Computed values

ScGe0.733Si0.267 [Cmcm, No. 63], random solid solution; r²SCAN; average nearest-neighbor distance d(Sc–Ge) 2.85 Å; average nearest-neighbor distance d(Sc–Si) 2.84 Å; average Ge–Ge nearest-neighbor distance 2.60 Å; average nearest-neighbor distance d(Ge–Si) 2.53 Å; average Si–Si nearest-neighbor distance 2.46 Å
θ-alumina, P diffusing interstitially, q = +5; RPA+ on r2SCAN's orbitals (remark: r2SCAN's barrier changed by +0.41 eV from the smaller supercell to the larger, so it may not be converged in the cell's size; In r2SCAN a form with the displaced host atom further from the guest, or the host further rearranged, lies up to 0.6 eV below the lowest compact form; this method missed its lab check); Em along [0 1 0] 3.02 eV
La3BeVS7(10-10) surface [P63, No. 173], La-terminated, with S, S and BeS beneath, from the bulk band edges; HSE06; ionization potential 3.0 eV
RbAlF4 (rubidium tetrafluoroaluminate) [P4/mbm, No. 127], (101) facet, terminated by half a layer of F, with half a layer of F, RbAl, 2 F, 2 F and RbAl beneath, from the bulk band edges; HSE06; electron affinity 0.7 eV
ordered In0.75Ga0.25P [P-43m, No. 215], vanadium-for-Ga substitution; r2SCAN with HSE06 band edges; (+1/0) thermodynamic transition level above the valence band edge 0.07 eV; donor ionization energy (+1/0) 1.50 eV; acceptor ionization energy (0/−1) 1.56 eV; (0/−1) thermodynamic transition level below the conduction band edge 0.01 eV
Cu2CdSi0.625Ge0.375S4 [Pmn21, No. 31], random solid solution; r²SCAN; volume 19 Å^3/atom
fluorite-type purple plague(100) surface, terminated by 2 Al, with Au beneath and, on the other side, Au-terminated, with 2 Al beneath; r²SCAN; mean surface excess energy per unit area 1.64 J/m2; mean surface stress (fxx + fyy)/2 (tension positive) 0.2 N/m
Si (silicon), Au(Si)-C(i) complex; HSE06 (remark: Au_Si–C_i(+1) can rearrange into a lower defect; Au_Si–C_i can rearrange into a lower defect); (+1/0) thermodynamic transition level above the valence band edge 0.19 eV; donor ionization energy (+1/0) 0.96 eV
LaY5Sb6(131) surface [C2/m, No. 12], LaY5Sb6-terminated, with LaY5Sb6 beneath; r2SCAN+rVV10; out-of-plane displacement of outer antimony atoms (positive away from the slab centre) 0.10 Å; out-of-plane displacement of outer yttrium atoms (positive away from the slab centre) -0.15 Å; out-of-plane displacement of outer lanthanum atoms (positive away from the slab centre) 0.01 Å
hexagonal tungsten bronze-type aluminum fluoride, point defect Ti(Al), Wyckoff 8d, x = 0.25, y = 0.25, z = 0; HSE06; (+1/0) thermodynamic transition level above the valence band edge 4.69 eV; donor ionization energy (+1/0) 5.57 eV; acceptor ionization energy (0/−1) 8.61 eV; (0/−1) thermodynamic transition level below the conduction band edge 1.65 eV
SrRu2O6 [P-31m, No. 162]; r²SCAN; distance between the nearest ruthenium and oxygen atoms 1.94 Å; distance between the nearest strontium and oxygen atoms 2.53 Å
Mg3CdTe4 [P-4m2], (001) surface, ending in half a plane of Cd over Te; r2SCAN+rVV10; average surface stress (fxx + fyy)/2 (positive in tension) 0.0 N/m
Zn3BeS4 [I-42m, No. 121], point defect Ni(Zn), 2a (0, 0, 0); r2SCAN with HSE06 band edges; ZPL position for hole capture by a center of charge -1 2.32 eV; Franck–Condon shift for hole capture at charge -1 0.30 eV; mean phonon energy ħω for hole capture at q = -1 39 meV; Huang–Rhys factor S (lower bound, hole capture, q = -1) 7.6; classical barrier ΔEb for non-radiative hole capture in the -1 charge state 3.43 eV; photoluminescence peak energy for radiative recombination of a valence-band hole with the defect in charge state -1 2.02 eV
Ni6ZnAl8 [R-3], (10-10) surface, ending in Ni6ZnAl8 over Ni6ZnAl8; r²SCAN; average surface stress (fxx + fyy)/2 (positive in tension) 1.5 N/m
Ca3SeS2(10-12) surface [P-3m1, No. 164], Ca3SeS2-terminated, with Ca3SeS2 beneath, from the bulk band edges; r²SCAN; ionization potential 4.9 eV
LiMg2RuH7 [P63/mmc, No. 194], point defect V(H), Wyckoff 2c, x = 1/3, y = 2/3, z = 0.25; DD-RSH-CAM (remark: further charges may be stable); (+1/0) thermodynamic transition level above the valence band edge 4.29 eV; donor ionization energy (+1/0) 1.76 eV; acceptor ionization energy (0/−1) 4.48 eV; (0/−1) thermodynamic transition level below the conduction band edge 1.56 eV
YCoSn [Pnma], (001) surface, ending in Y over Sn; r²SCAN; surface energy 1.6 J/m2
Pb (lead) [Fm-3m, No. 225], (110) facet, Pb-terminated, with Pb beneath; r²SCAN; average surface stress (fxx + fyy)/2 (positive in tension) 0.0 N/m
Mg4VN4 [P-1], (001) surface, ending in half a plane of Mg over N, from the bulk band edges; r²SCAN; electron affinity 3.0 eV
TlTaS3(001) surface [Pnma, No. 62], S-terminated, with Tl beneath; r²SCAN; out-of-plane displacement of outer sulfur atoms (positive away from the slab centre) 0.04 Å
Cs6GaSb3(100) surface [P21/m, No. 11], Cs-terminated, with Cs and Cs beneath; r2SCAN+rVV10; energy of filled surface states above the top of the valence band 0.14 eV; lowest empty surface level below the bottom of the conduction band 0.41 eV; average surface stress (fxx + fyy)/2 (positive in tension) 0.4 N/m
Y2Si4CN6(001) surface [P21/c, No. 14], terminated by half a layer of N, with N beneath, from the bulk band edges; HSE06; electron affinity 1.5 eV
Ca2Co6P5(103) surface [I4/mmm, No. 139], terminated by half a layer of P, with P and Co beneath; r²SCAN; average surface stress (fxx + fyy)/2 (positive in tension) 0.2 N/m
β-sodium bisulfate, point defect V(H)^{0}, H-rich chemical potentials; r²SCAN; formation energy of the unrelaxed defect 2.88 eV; total moment difference (final − initial) 1 μ_B